* AgHg2InS4 [Cm]: DFT (r2SCAN) calculated band gap 0.06 eV